First-principles data

gas-phase dissociation SiMe2(OSiMe3)2⁺ → SiMe2(OSiMe3) + OSiMe3⁺ (rearranged), parent molecule: octamethyltrisiloxane by ωB97M-V//ωB97X-D3(BJ) (remark: not checked against measurements) -> ΔE of dissociation at 0 K 3.15 eV
gas-phase dissociation SeHMe⁺ → SeMe + H⁺ by ωB97M-V//ωB97X-D3(BJ) (remark: not checked against measurements) -> ΔE of dissociation at 0 K 7.69 eV
the gas-phase dissociation GeH2(SMe2)⁻ (in loosely held pieces) → GeH(SMe2) + H⁻ by ωB97M-V//ωB97X-D3(BJ) (remark: not checked against measurements) -> ΔE of dissociation at 0 K 2.59 eV
gas-phase dissociation PH2(OEt)⁺ → PH(OEt)⁺ + H by ωB97M-V//ωB97X-D3(BJ) (remark: not checked against measurements) -> ΔE of dissociation at 0 K 2.15 eV
the gas-phase dissociation AlMe2(dmae)⁺ → AlMe(dmae) + CH3⁺, dmae: 2-dimethylaminoethoxo by ωB97M-V//ωB97X-D3(BJ) (remark: not checked against measurements) -> ΔE of dissociation at 0 K 5.56 eV
gas-phase dissociation Sn(iPr)(NMe2)⁻ → Sn(NMe2) + iPr⁻ by ωB97M-V//ωB97X-D3(BJ) (remark: not checked against measurements) -> ΔE of dissociation at 0 K 2.92 eV
the gas-phase dissociation SiFCl2⁺ → SiFCl + Cl⁺ by ωB97M-V//ωB97X-D3(BJ) (remark: not checked against measurements) -> ΔE of dissociation at 0 K 7.55 eV
gas-phase dissociation YCl2(NHMe)⁻ → YCl(NHMe)⁻ + Cl by ωB97M-V//ωB97X-D3(BJ) (remark: not checked against measurements) -> ΔE of dissociation at 0 K 5.27 eV
reaction TiCl4(NH3)⁺(g) → TiCl3(NH3)(g) + Cl⁺(g) by ωB97M-V//ωB97X-D3(BJ) (remark: not checked against measurements) -> ΔE of dissociation at 0 K 6.10 eV
gas-phase reaction BClBr⁻ → BCl + Br⁻ by ωB97M-V//ωB97X-D3(BJ) (remark: not checked against measurements) -> ΔE of dissociation at 0 K 0.86 eV
gas-phase dissociation iPr⁺ → C3H6 + H⁺, parent molecule: isopropyl radical by ωB97M-V//ωB97X-D3(BJ) (remark: not checked against measurements) -> ΔE of dissociation at 0 K 7.75 eV
gas-phase dissociation MoMe(CO)⁻ → Mo(CO)⁻ + CH3 by ωB97M-V//ωB97X-D3(BJ) (remark: not checked against measurements; a ground state's spin is unsure; spin-contaminated) -> ΔE of dissociation at 0 K 2.64 eV
gas-phase dissociation SnCl3(NEt2)⁻ → SnCl3⁻ + NEt2 by ωB97M-V//ωB97X-D3(BJ) (remark: not checked against measurements) -> ΔE of dissociation at 0 K 0.34 eV
gas-phase dissociation Hnacnac⁺ → CH3NHC(CH2)CHC(CH3)NCH3⁺ (rearranged) + H, parent molecule: N,N'-dimethyl-2,4-pentanediimine (enamine) by ωB97M-V//ωB97X-D3(BJ) (remark: not checked against measurements) -> ΔE of dissociation at 0 K 3.44 eV
the gas-phase dissociation CoCp(OH2)⁻ (rearranged) → Co(OH2) + Cp⁻ by ωB97M-V//ωB97X-D3(BJ) (remark: not checked against measurements) -> ΔE of dissociation at 0 K 2.82 eV
gas-phase dissociation AlMe2(OAc)⁻ → AlMe2 + OAc⁻ by ωB97M-V//ωB97X-D3(BJ) (remark: not checked against measurements; the ion is at best metastable) -> ΔE of dissociation at 0 K 2.61 eV
gas-phase dissociation GeCl4(NH3)⁻ (in loosely held pieces) → GeCl3(NH3)⁻ (as loosely held pieces) + Cl by ωB97M-V//ωB97X-D3(BJ) (remark: not checked against measurements) -> ΔE of dissociation at 0 K 1.78 eV
gas-phase dissociation Mo(O)MeCl⁺ → MoOCl + CH3⁺ by ωB97M-V//ωB97X-D3(BJ) (remark: not checked against measurements) -> ΔE of dissociation at 0 K 4.08 eV
gas-phase dissociation WO2Me⁻ → WO2⁻ + CH3 by ωB97M-V//ωB97X-D3(BJ) (remark: not checked against measurements) -> ΔE of dissociation at 0 K 3.23 eV
gas-phase dissociation H2NCH2CH2NH2⁺ → NH2CH2CH2⁺ (rearranged) + NH2, parent molecule: ethylenediamine by ωB97M-V//ωB97X-D3(BJ) (remark: not checked against measurements) -> ΔE of dissociation at 0 K 0.82 eV
gas-phase dissociation Rh(OAc)2⁺ → Rh(OAc) + OAc⁺ (rearranged) by ωB97M-V//ωB97X-D3(BJ) (remark: not checked against measurements; a ground state's spin is unsure) -> ΔE of dissociation at 0 K 2.99 eV
gas-phase reaction SeOBr⁻ → SeBr + O⁻ by ωB97M-V//ωB97X-D3(BJ) (remark: not checked against measurements; a ground state's spin is unsure) -> ΔE of dissociation at 0 K 4.54 eV
gas-phase dissociation Si(nPr)F3⁻ → Si(nPr)F2⁻ + F by ωB97M-V//ωB97X-D3(BJ) (remark: not checked against measurements; the ion is at best metastable; a dipole-bound anion wouldn't show in this basis) -> ΔE of dissociation at 0 K 4.41 eV
unimolecular decomposition C6F12O⁻ → CF3 + CF3CFC(O)CF2CF3⁻ in vacuum, parent molecule: perfluoro(2-methyl-3-pentanone) by ωB97M-V//ωB97X-D3(BJ) (remark: not checked against measurements) -> ΔE of dissociation at 0 K 1.80 eV